Relaxed structures from a DFT study of an In vacancy near the interface of Al2O3 on In0.5Ga0.5As(110)

They can include metastable forms and reference structures, such as a clean host or a free molecule. Learned potentials proposed many of the starting structures, and made any amorphous part.

A periodic cell (Al60As54Ga30H4In23O90, net moment 3 μB), relaxed in r2SCAN:
261
Lattice="11.849 0 0 0 12.4576 0 0.4713 -0.3127 30.4117" pbc="T T T"
As 1.639 8.248 0.197
As 7.363 8.258 0.209
As 1.602 4.149 0.292
As 1.642 12.451 0.324
As 7.807 4.151 0.443
Ga 3.081 6.19 0.522
Ga 9.069 1.917 0.673
Ga 8.904 6.451 0.691
Ga 8.934 10.036 0.746
Ga 2.746 10.311 0.834
As 7.719 12.296 0.815
Ga 2.745 2.11 0.925
H 8.528 12.302 2.097
In 6.107 4.18 2.511
In 0.283 8.221 2.452
In 6.068 8.206 2.506
In 0.175 12.374 2.514
In 0.236 4.145 2.554
As 4.417 6.172 2.614
As 10.436 6.211 2.594
As 4.42 10.27 2.629
As 10.458 10.254 2.647
As 10.486 2.043 2.653
As 4.441 2.14 2.681
In 5.847 12.423 2.734
As 1.741 -0.045 4.638
As 7.665 4.129 4.619
As 1.738 8.216 4.638
As 7.672 8.24 4.611
As 7.636 -0.04 4.693
Ga 9.021 2.06 4.674
Ga 3.094 6.122 4.706
Ga 9.096 6.173 4.711
Ga 3.063 10.303 4.703
Ga 9.016 10.318 4.67
Ga 3.04 2.094 4.76
As 1.615 4.128 4.848
In 0.128 0.011 6.7
As 10.409 2.143 6.733
In 6.074 4.106 6.714
As 10.507 5.913 6.72
As 4.481 6.181 6.734
In 11.92 8.13 6.673
In 6.077 8.245 6.691
As 4.474 10.328 6.721
As 10.403 10.327 6.71
In 6.063 -0.049 6.783
As 4.472 2.03 6.77
As 1.607 4.09 8.508
Ga 3.027 6.117 8.731
Ga 9.083 6.152 8.733
As 1.706 8.238 8.736
Ga 3.069 10.312 8.749
As 1.729 -0.043 8.774
As 7.683 -0.029 8.828
Ga 3.041 2.076 8.791
Ga 9.036 2.068 8.809
As 7.651 4.115 8.812
As 7.696 8.243 8.751
Ga 9.031 10.334 8.766
In 0.17 4.101 10.73
In 11.978 -0.04 10.85
As 4.437 6.158 10.783
In 6.061 8.215 10.81
In 11.981 8.248 10.832
As 4.489 10.322 10.766
As 10.373 10.335 10.831
In 6.036 -0.025 10.886
As 4.422 2.042 10.876
As 10.385 2.049 10.883
In 6.048 4.097 10.886
As 10.387 6.164 10.86
Ga 3.108 6.165 12.846
Ga 3.168 10.318 12.841
Ga 8.912 10.35 12.824
As 1.765 -0.087 12.909
As 1.751 4.092 12.874
Ga 9.011 6.166 12.933
As 7.615 8.222 12.925
As 1.762 8.258 12.888
As 7.591 -0.003 12.991
Ga 3.111 2.01 12.991
Ga 8.992 2.04 12.952
As 7.609 4.114 13.002
In 11.858 -0.118 14.849
As 10.257 10.291 14.841
In 11.95 8.331 14.924
As 4.58 10.392 14.854
As 10.459 2.046 14.961
In 12.047 4.102 14.991
As 4.375 6.164 14.961
As 10.435 6.175 14.981
In 6.006 8.212 15.018
As 4.446 2.004 15.138
In 6.004 4.086 15.114
In 6.232 -0.001 15.287
Ga 2.615 6.462 16.675
Ga 3.033 10.328 16.726
As 1.606 -0.084 16.914
Ga 8.917 10.268 16.911
Ga 2.795 2.038 17.006
As 7.92 3.842 16.975
Ga 9.02 6.032 16.994
As 1.392 8.501 17.131
As 7.568 8.067 17.156
Ga 9.59 1.782 17.287
As 1.492 4.267 17.292
As 7.809 -0.012 17.421
H 4 10.46 17.972
H 7.169 3.983 18.284
O 3.58 6.633 18.32
O 10.322 9.981 18.277
O 10.814 2.809 18.443
O 9.971 5.538 18.848
O 3.395 1.443 18.892
O 10.458 0.476 19.033
O 4.977 4.055 19.133
Al 11.333 4.426 19.078
Al 10.975 11.335 19.196
Al 2.098 0.134 19.279
Al 3.784 5.273 19.392
Al 3.853 7.837 19.575
Al 7.032 8.432 19.606
O 5.154 9.017 19.571
Al 9.732 9.093 19.714
O 8.039 9.863 19.678
O 0.783 11.171 19.724
O 8.754 7.651 19.866
Al 11.16 1.811 19.957
Al 4.018 2.672 19.988
O 6.26 11.555 20.064
O 2.769 4.072 20.226
Al 8.994 6.017 20.245
O 3.191 11.271 20.245
O 1.1 1.352 20.268
O 2.288 8.356 20.348
Al 4.847 10.603 20.323
O 5.93 2.286 20.411
Al 6.238 4.003 20.391
O 0.706 5.693 20.412
O 7.341 5.376 20.531
O 4.511 6.487 20.52
Al 1.876 10.1 20.534
O 10.93 3.597 20.73
O 11.277 8.531 20.66
Al 6.307 0.662 20.762
O 10.062 10.733 20.757
Al 8.093 11.186 20.761
Al 0.779 7.385 20.898
O 8.038 0.512 21.11
O 6.687 7.936 21.383
Al 1.655 4.604 21.492
Al 5.929 6.309 21.603
O 10.662 1.181 21.688
O 3.543 2.136 21.676
Al 1.852 1.772 21.796
O 5.439 4.487 21.916
O 9.816 5.923 21.868
Al 11.167 9.94 21.97
O 5.234 0.4 22.081
O 4.967 10.173 22.099
Al 9.003 1.394 22.234
Al 10.201 4.189 22.238
O 1.177 9.956 22.152
O 7.75 10.47 22.392
O 1.13 3.189 22.521
Al 6.445 9.241 22.543
O 8.735 3.13 22.608
O 2.614 5.428 22.719
O 0.558 7.07 22.712
O 1.409 0.489 22.964
Al 4.815 1.96 23.001
Al 10.616 7.14 23.004
Al 11.461 0.409 23.059
O 5.187 6.584 23.172
O 10.407 8.869 23.175
Al 4.747 11.591 23.24
Al 4.315 5.018 23.34
O 11.024 11.23 23.296
O 8.928 0.424 23.717
O 11.122 4.382 23.719
Al 1.954 9.654 23.716
O 2.881 8.171 23.825
O 6.442 1.952 23.896
Al 1.952 6.61 23.918
Al 7.947 11.369 23.948
Al 7.588 3.288 24.114
O 4.266 3.406 24.05
O 3.199 10.881 24.139
O 4.078 0.725 24.164
O 6.127 8.728 24.179
O 6.248 11.672 24.192
Al 0.455 2.987 24.298
O 11.173 1.547 24.369
Al 4.518 7.642 24.404
Al 2.334 0.56 24.494
O 10.112 6.706 24.629
Al 10.705 10.025 24.597
O 6.922 4.747 24.653
O 3.587 6.018 24.913
O 0.685 9.666 24.911
O 2.051 2.234 24.969
O 8.852 10.257 24.958
Al 9.499 1.264 25.237
Al 5.995 0.648 25.285
Al 11.219 5.331 25.266
O 8.816 2.907 25.352
O 0.896 6.387 25.396
Al 3.689 2.782 25.587
O 12.069 3.831 25.857
Al 6.545 8.509 25.9
O 2.043 -0.206 26.047
O 7.715 0.456 25.97
Al 3.319 11.024 25.978
O 7.518 7.012 26.075
O 4.811 8.174 26.126
Al 9.268 7.031 26.169
O 5.014 1.8 26.346
Al 6.846 5.309 26.285
O 4.927 11.469 26.31
O 10.765 10.317 26.37
Al 3.773 5.606 26.647
O 2.984 3.981 26.745
O 10.2 5.65 26.774
O 2.513 9.706 26.827
Al 0.645 9.942 26.772
Al 8.977 10.098 26.791
O 10.089 1.411 26.886
O 7.128 9.819 26.926
O 5.367 5.432 27.075
Al 1.173 6.809 27.147
Al 8.982 3.047 27.157
Al 1.308 3.66 27.238
O 9.445 8.37 27.297
O 2.891 6.958 27.436
O 7.731 4.31 27.482
Al 3.729 8.562 27.523
O 12.142 8.271 27.588
Al 7.916 0.337 27.738
Al 5.75 10.734 27.698
Al 1.753 0.316 27.832
O 0.943 1.979 27.836
O 0.744 5.255 27.957
O 0.492 11.453 27.969
O 9.073 11.463 27.987
Al 4.957 1.217 28.097
O 3.39 0.551 28.243
O 6.276 -0.122 28.307
Al 11.081 1.851 28.257
O 8.035 1.991 28.275
O 10.397 3.501 28.32
Al 10.856 5.202 28.366
O 4.732 9.58 28.483
Al 10.66 8.249 28.635
Al 10.719 11.478 28.802
Al 6.95 3.326 28.859
O 5.425 2.583 29.032
O 10.515 6.601 29.365
O 10.696 0.704 29.516
O 10.579 9.809 29.502
H 4.609 5.851 29.773

A periodic cell (Al60As54Ga30H4In23O90, charge +1), relaxed in r2SCAN:
261
Lattice="11.849 0 0 0 12.4576 0 0.4713 -0.3127 30.4117" pbc="T T T"
As 1.702 4.107 0.248
As 1.746 8.163 0.202
As 7.368 8.245 0.223
As 1.758 12.392 0.266
As 7.838 4.117 0.46
Ga 3.2 6.116 0.556
Ga 9.101 1.883 0.655
Ga 8.909 6.433 0.677
Ga 8.956 10.015 0.748
Ga 2.836 10.249 0.8
As 7.746 12.274 0.822
Ga 2.84 2.069 0.883
H 8.56 12.289 2.101
In 0.245 4.089 2.432
In 0.316 8.2 2.401
In 0.276 12.321 2.427
In 6.107 8.164 2.531
As 10.56 1.962 2.612
In 6.273 4.082 2.627
As 10.485 6.171 2.557
As 4.461 10.24 2.644
As 10.499 10.226 2.636
As 4.488 2.122 2.699
As 4.53 6.078 2.676
In 5.882 12.395 2.733
As 7.738 8.108 4.621
As 1.788 8.246 4.593
As 1.685 -0.034 4.656
Ga 3.05 2.037 4.738
As 7.921 3.867 4.726
As 1.685 4.182 4.738
Ga 9.151 6.028 4.656
Ga 3.186 6.207 4.719
Ga 9.041 10.206 4.669
Ga 3.084 10.348 4.697
As 7.683 12.307 4.677
Ga 9.38 1.707 4.816
In 11.514 0.398 6.37
In 6.077 -0.034 6.733
As 0.154 3.98 6.709
In 6.139 4.055 6.66
As 10.599 6.081 6.731
As 4.558 6.164 6.745
In 0.202 8.316 6.654
In 6.121 8.257 6.68
As 4.495 10.336 6.71
As 10.431 10.397 6.69
As 4.47 2.036 6.758
As 1.496 0.079 8.521
As 1.681 4.208 8.664
Ga 3.115 6.269 8.73
As 7.74 8.218 8.743
Ga 3.001 10.465 8.669
As 7.66 -0.091 8.83
Ga 2.997 2.036 8.751
As 7.682 4.109 8.801
Ga 9.137 6.14 8.814
As 1.735 8.328 8.755
Ga 9.098 10.302 8.757
Ga 8.772 2.004 9.265
As 4.434 10.365 10.706
In 0.179 -0.053 10.783
As 4.383 2.065 10.84
In 11.982 4.141 10.842
As 4.452 6.195 10.793
In 6.059 8.272 10.783
As 10.381 10.357 10.842
In 5.991 -0.005 10.911
In 6.031 4.112 10.897
As 10.401 6.208 10.918
In 12.003 8.294 10.857
As 10.424 2.033 11.006
Ga 3.174 10.344 12.825
Ga 8.907 10.375 12.837
As 1.766 -0.07 12.877
As 1.764 4.111 12.908
Ga 3.118 6.193 12.868
As 1.772 8.279 12.904
As 7.587 8.263 12.918
As 7.568 0.012 12.998
Ga 3.113 2.024 12.993
As 7.589 4.132 13.013
Ga 8.972 6.201 12.966
Ga 8.957 2.054 13.056
In 11.858 -0.105 14.829
As 10.252 10.31 14.843
As 4.568 10.409 14.844
In 11.936 8.346 14.931
As 10.459 2.053 15.012
In 12.03 4.124 15.012
As 4.377 6.181 14.976
As 10.416 6.194 14.988
In 5.996 8.236 15.03
As 4.44 2.019 15.136
In 5.998 4.104 15.148
In 6.213 0.011 15.302
Ga 2.604 6.476 16.683
Ga 3.017 10.341 16.716
As 1.596 -0.07 16.9
Ga 8.902 10.277 16.916
Ga 2.781 2.053 17.005
As 7.921 3.837 16.988
Ga 9.004 6.034 17.012
As 1.38 8.515 17.132
As 7.56 8.079 17.157
As 1.485 4.283 17.295
As 7.788 -0.013 17.427
Ga 9.614 1.741 17.351
H 3.999 10.467 17.948
H 7.135 4.012 18.272
O 3.569 6.642 18.326
O 10.31 9.997 18.275
O 10.824 2.831 18.46
O 3.381 1.455 18.881
O 9.961 5.55 18.855
O 10.455 0.501 19.01
O 4.965 4.064 19.134
Al 11.334 4.453 19.104
Al 10.96 11.351 19.197
Al 2.088 0.142 19.274
Al 3.776 5.284 19.4
Al 3.842 7.846 19.581
Al 7.018 8.445 19.611
O 5.141 9.028 19.572
Al 9.721 9.102 19.712
O 8.031 9.874 19.678
O 0.773 11.187 19.713
O 8.74 7.66 19.86
Al 11.161 1.83 19.97
Al 4.006 2.679 19.984
O 6.25 11.561 20.069
O 2.755 4.081 20.225
O 3.18 11.275 20.235
O 1.094 1.359 20.268
Al 8.979 6.029 20.251
O 2.272 8.364 20.343
Al 4.836 10.611 20.333
O 5.919 2.291 20.405
Al 6.227 4.008 20.393
O 0.686 5.694 20.405
O 7.329 5.383 20.532
O 4.5 6.497 20.525
Al 1.859 10.108 20.528
O 10.925 3.607 20.746
O 11.263 8.541 20.655
Al 6.297 0.669 20.763
O 10.054 10.751 20.754
Al 8.077 11.192 20.768
Al 0.763 7.39 20.895
O 8.03 0.521 21.106
O 6.676 7.944 21.384
Al 1.642 4.607 21.495
Al 5.919 6.316 21.606
O 10.651 1.18 21.682
O 3.535 2.139 21.669
Al 1.846 1.775 21.799
O 5.428 4.492 21.917
O 9.802 5.932 21.872
Al 11.152 9.948 21.972
O 5.226 0.405 22.084
O 1.163 9.965 22.146
O 4.957 10.179 22.106
Al 8.993 1.4 22.235
Al 10.187 4.199 22.248
O 7.741 10.474 22.396
O 1.126 3.191 22.525
Al 6.435 9.245 22.549
O 8.726 3.136 22.613
O 2.603 5.436 22.717
O 0.547 7.074 22.707
O 1.399 0.489 22.96
Al 4.804 1.967 22.998
Al 10.605 7.146 23.008
Al 11.451 0.412 23.058
O 5.18 6.588 23.176
O 10.396 8.874 23.176
Al 4.741 11.598 23.247
Al 4.304 5.022 23.342
O 11.012 11.234 23.301
O 8.918 0.428 23.715
O 11.116 4.386 23.722
Al 1.942 9.658 23.71
O 2.872 8.176 23.825
O 6.437 1.96 23.892
Al 1.942 6.614 23.918
O 4.254 3.408 24.048
Al 7.94 11.371 23.953
Al 7.58 3.296 24.119
O 3.183 10.892 24.133
O 4.072 0.733 24.168
O 6.118 8.731 24.184
O 6.241 11.68 24.199
Al 0.449 2.986 24.3
O 11.161 1.552 24.366
Al 4.508 7.645 24.407
Al 2.328 0.55 24.49
O 10.105 6.708 24.632
Al 10.697 10.026 24.602
O 6.908 4.747 24.67
O 3.58 6.019 24.912
O 0.676 9.666 24.911
O 2.041 2.224 24.971
O 8.846 10.261 24.964
Al 9.489 1.268 25.235
Al 6.004 0.67 25.273
Al 11.213 5.331 25.267
O 8.806 2.912 25.359
O 0.889 6.388 25.398
Al 3.683 2.771 25.583
O 12.064 3.83 25.858
Al 6.536 8.503 25.904
O 2.028 -0.218 26.041
O 7.713 0.462 25.97
Al 3.304 11.011 25.975
O 7.506 7.005 26.083
O 4.802 8.171 26.131
Al 9.256 7.024 26.168
O 5.024 1.805 26.344
Al 6.834 5.303 26.304
O 4.909 11.445 26.317
O 10.758 10.304 26.38
Al 3.767 5.599 26.643
O 2.981 3.974 26.741
O 10.188 5.643 26.774
O 2.504 9.695 26.831
Al 0.64 9.932 26.773
Al 8.965 10.089 26.793
O 10.077 1.404 26.886
O 7.119 9.811 26.933
O 5.355 5.431 27.094
Al 8.967 3.041 27.165
Al 1.307 3.654 27.235
Al 1.171 6.801 27.15
O 9.433 8.361 27.3
O 2.888 6.947 27.44
O 7.717 4.302 27.506
Al 3.722 8.553 27.528
O 12.14 8.261 27.599
Al 7.907 0.329 27.737
Al 5.737 10.723 27.702
Al 1.746 0.314 27.813
O 0.934 1.974 27.832
O 0.738 5.246 27.96
O 0.489 11.448 27.968
O 9.063 11.455 27.99
Al 4.958 1.212 28.089
O 3.38 0.576 28.217
Al 11.074 1.845 28.248
O 6.267 -0.131 28.305
O 8.028 1.979 28.288
O 10.388 3.493 28.325
Al 10.85 5.193 28.359
O 4.722 9.568 28.503
Al 10.651 8.238 28.628
Al 10.714 11.464 28.787
Al 6.943 3.309 28.882
O 5.42 2.557 29.061
O 10.51 6.589 29.367
O 10.704 0.691 29.509
O 10.579 9.796 29.501
H 4.759 5.784 29.838

A periodic cell (Al60As54Ga30H4In23O90, charge -1), relaxed in r2SCAN:
261
Lattice="11.849 0 0 0 12.4576 0 0.4713 -0.3127 30.4117" pbc="T T T"
As 1.675 4.16 0.235
As 1.676 8.245 0.201
As 7.341 8.307 0.235
As 1.681 0.005 0.323
As 7.777 4.178 0.459
Ga 3.14 6.202 0.546
Ga 9.063 1.948 0.633
Ga 8.861 6.473 0.689
Ga 8.933 10.069 0.766
As 7.712 12.326 0.816
Ga 2.788 2.123 0.931
Ga 2.757 10.32 0.854
H 8.532 12.383 2.09
In 0.208 4.147 2.428
In 0.269 8.271 2.434
As 10.514 2.033 2.55
In 6.178 4.155 2.627
As 10.447 6.231 2.555
In 6.051 8.248 2.551
In 0.25 12.403 2.55
As 4.429 2.16 2.731
As 4.461 6.165 2.659
As 4.361 10.305 2.695
As 10.461 10.301 2.654
In 5.829 12.428 2.733
As 7.701 8.187 4.627
As 1.746 8.316 4.621
Ga 9.335 1.826 4.742
As 7.841 3.952 4.68
As 1.668 4.221 4.727
Ga 9.095 6.09 4.652
Ga 3.138 6.26 4.724
Ga 9 10.302 4.696
As 7.631 12.392 4.652
Ga 2.979 2.024 4.787
Ga 2.967 10.481 4.765
As 1.472 0.061 4.883
As 0.125 4.021 6.68
In 6.161 4.072 6.714
As 10.565 6.126 6.721
As 4.534 6.168 6.738
In 6.073 8.28 6.69
In 0.139 8.408 6.675
As 4.458 10.368 6.729
As 10.395 10.526 6.71
In 6.086 -0.029 6.773
In 11.036 0.795 6.75
As 4.469 2.055 6.767
As 1.492 0.054 8.536
As 7.833 3.912 8.746
As 1.66 4.19 8.656
Ga 3.086 6.26 8.723
As 7.72 8.168 8.736
Ga 9.009 10.295 8.733
Ga 2.996 10.482 8.717
Ga 9.346 1.798 8.757
Ga 2.993 1.997 8.759
Ga 9.074 6.053 8.787
As 1.721 8.336 8.756
As 7.666 -0.082 8.855
As 4.449 10.339 10.736
In 0.2 -0.039 10.808
As 4.407 2.052 10.842
In 6.136 4.039 10.783
In 11.955 4.069 10.838
As 4.489 6.123 10.756
In 6.049 8.234 10.773
In 11.97 8.282 10.842
As 10.372 10.359 10.81
In 6.014 -0.023 10.881
As 10.398 6.172 10.886
As 10.395 1.989 10.996
Ga 3.141 6.152 12.825
Ga 3.184 10.303 12.834
Ga 8.922 10.361 12.807
As 1.795 -0.105 12.902
As 1.776 4.084 12.895
Ga 8.985 6.172 12.931
As 1.779 8.236 12.878
As 7.603 8.239 12.906
As 7.579 -0.005 12.994
Ga 3.133 2 12.979
Ga 8.988 2.033 13.013
As 7.603 4.107 12.984
In 11.871 -0.123 14.822
As 10.271 10.283 14.826
In 11.958 8.315 14.909
As 4.58 10.381 14.865
As 10.471 2.035 15.006
In 12.052 4.098 14.997
As 4.386 6.16 14.955
As 10.431 6.166 14.972
In 6.016 8.211 15.01
As 4.46 1.994 15.137
In 6.011 4.084 15.103
In 6.241 -0.015 15.288
Ga 2.623 6.457 16.663
Ga 3.026 10.312 16.727
As 1.602 -0.095 16.916
Ga 8.932 10.264 16.897
Ga 2.803 2.024 16.995
As 7.929 3.825 16.974
Ga 9.022 6.017 16.986
As 1.384 8.483 17.13
As 7.581 8.057 17.151
Ga 9.613 1.753 17.313
As 1.507 4.262 17.298
As 7.816 -0.028 17.43
H 3.985 10.431 17.984
H 7.161 3.987 18.273
O 3.591 6.626 18.311
O 10.334 9.976 18.273
O 10.829 2.808 18.465
O 3.404 1.431 18.896
O 9.982 5.528 18.859
O 10.472 0.475 19.034
O 4.974 4.045 19.131
Al 11.35 4.426 19.088
Al 10.985 11.33 19.19
Al 2.107 0.127 19.277
Al 3.777 5.262 19.382
Al 3.86 7.827 19.566
Al 7.041 8.42 19.599
O 5.162 9.004 19.569
Al 9.74 9.086 19.707
O 8.046 9.852 19.67
O 0.789 11.165 19.73
O 8.765 7.643 19.875
Al 11.176 1.809 19.966
Al 4.021 2.662 19.988
O 6.264 11.543 20.064
O 2.771 4.06 20.231
Al 9 6.008 20.247
O 3.198 11.262 20.249
O 1.111 1.342 20.276
O 2.297 8.348 20.346
Al 4.852 10.59 20.319
O 5.936 2.277 20.407
Al 6.241 3.995 20.383
O 0.715 5.686 20.41
O 7.345 5.368 20.528
O 4.509 6.474 20.515
Al 1.883 10.091 20.533
O 10.956 3.594 20.748
O 11.288 8.526 20.655
Al 8.096 11.177 20.749
Al 6.311 0.653 20.755
O 10.067 10.727 20.751
Al 0.787 7.378 20.895
O 8.043 0.504 21.105
O 6.689 7.924 21.378
Al 1.656 4.592 21.495
Al 5.928 6.299 21.596
O 10.667 1.173 21.688
O 3.551 2.127 21.678
Al 1.862 1.762 21.803
O 5.444 4.477 21.912
O 9.821 5.913 21.874
Al 11.174 9.934 21.963
O 5.24 0.39 22.077
O 4.972 10.161 22.096
Al 9.007 1.387 22.23
Al 10.21 4.182 22.247
O 1.185 9.946 22.152
O 7.756 10.457 22.381
O 1.14 3.178 22.532
Al 6.45 9.23 22.536
O 8.742 3.122 22.606
O 2.618 5.418 22.719
O 0.564 7.06 22.709
O 1.415 0.477 22.967
Al 4.822 1.948 23.002
Al 10.623 7.132 23.005
Al 11.466 0.402 23.061
O 5.19 6.573 23.167
O 10.415 8.861 23.169
Al 4.754 11.58 23.236
Al 4.32 5.006 23.337
O 11.031 11.221 23.291
O 8.933 0.415 23.71
O 11.13 4.372 23.729
Al 1.964 9.644 23.716
O 2.888 8.159 23.821
O 6.448 1.942 23.891
Al 1.958 6.599 23.919
Al 7.955 11.357 23.935
Al 7.588 3.28 24.111
O 4.271 3.396 24.05
O 3.21 10.868 24.139
O 4.085 0.71 24.16
O 6.134 8.716 24.173
O 6.259 11.663 24.182
Al 0.464 2.976 24.31
O 11.175 1.54 24.37
Al 4.523 7.63 24.401
Al 2.342 0.547 24.497
O 6.92 4.739 24.648
O 10.123 6.7 24.631
Al 10.714 10.015 24.592
O 3.593 6.007 24.91
O 0.691 9.652 24.907
O 8.861 10.249 24.947
O 2.06 2.221 24.968
Al 9.49 1.258 25.234
Al 5.996 0.629 25.288
O 8.815 2.904 25.348
Al 11.23 5.321 25.274
O 0.904 6.381 25.399
Al 3.693 2.775 25.59
O 12.086 3.823 25.868
Al 6.55 8.497 25.894
O 2.045 -0.222 26.045
O 7.721 0.454 25.968
Al 3.329 11.018 25.982
O 7.523 7 26.069
O 4.817 8.158 26.121
Al 9.274 7.021 26.168
O 5.021 1.793 26.339
Al 6.851 5.298 26.282
O 4.944 11.466 26.295
O 10.772 10.308 26.362
Al 3.776 5.596 26.644
O 2.987 3.974 26.747
O 10.199 5.636 26.773
O 2.524 9.691 26.817
Al 0.654 9.93 26.769
Al 8.982 10.089 26.78
O 10.085 1.409 26.877
O 7.135 9.811 26.911
O 5.371 5.421 27.07
Al 8.985 3.041 27.157
Al 1.177 6.804 27.154
Al 1.316 3.655 27.266
O 9.448 8.364 27.288
O 2.897 6.947 27.434
O 7.736 4.305 27.48
Al 3.737 8.55 27.522
O 12.143 8.263 27.587
Al 7.93 0.336 27.739
Al 5.764 10.73 27.688
Al 1.76 0.294 27.849
O 0.953 1.961 27.829
O 0.738 5.257 27.962
O 0.51 11.42 27.963
O 9.077 11.452 27.971
Al 4.967 1.208 28.092
O 3.409 0.523 28.217
Al 11.089 1.836 28.243
O 6.287 -0.127 28.296
O 8.038 1.99 28.279
O 10.407 3.49 28.316
Al 10.849 5.197 28.372
O 4.746 9.575 28.465
Al 10.656 8.245 28.636
Al 10.729 11.457 28.787
Al 6.95 3.329 28.868
O 5.426 2.577 29.022
O 10.496 6.601 29.358
O 10.716 0.67 29.473
O 10.577 9.801 29.497
H 4.683 5.887 29.808
